Q: What does r²SCAN give for orthorhombic TiAu$_4$ (Immm)?
A: The ħω_p is 4.33 eV, the square root of the mean-square Fermi velocity is 5.27 ×10⁵ m/s, the product of electrical resistivity ρ and carrier mean free path λ is 15.3 ×10⁻¹⁶ Ω m², the lowest free-carrier plasma energy is 3.59 eV, the highest plasma frequency ω$_p$ in any direction is 4.82 eV and the resistivity–mean free path product along the best axis is 11.8 ×10⁻¹⁶ Ω m².

Task: estimate the r²SCAN result for orthorhombic TaNbBeB (Amm2).
Answer: ħω_p 4.85 eV, square root of the mean-square Fermi velocity 5.48 ×10⁵ m/s, product of electrical resistivity ρ and carrier mean free path λ 12.1 ×10⁻¹⁶ Ω m², lowest free-carrier plasma energy 3.95 eV, highest plasma frequency ω$_p$ in any direction 6.11 eV and resistivity–mean free path product along the best axis 7.73 ×10⁻¹⁶ Ω m²

Task: estimate the r²SCAN result for tetragonal NbRu (P4/mmm).
Answer: ħω_p 6.58 eV, square root of the mean-square Fermi velocity 4.78 ×10⁵ m/s, product of electrical resistivity ρ and carrier mean free path λ 5.90 ×10⁻¹⁶ Ω m², lowest free-carrier plasma energy 6.31 eV, highest plasma frequency ω$_p$ in any direction 7.10 eV and resistivity–mean free path product along the best axis 5.33 ×10⁻¹⁶ Ω m²

Task: estimate the r²SCAN result for rhombohedral NiIr (R-3m).
Answer: ħω_p 6.30 eV, square root of the mean-square Fermi velocity 4.31 ×10⁵ m/s, product of electrical resistivity ρ and carrier mean free path λ 5.94 ×10⁻¹⁶ Ω m², lowest free-carrier plasma energy 5.22 eV, highest plasma frequency ω$_p$ in any direction 6.77 eV and resistivity–mean free path product along the best axis 5.26 ×10⁻¹⁶ Ω m²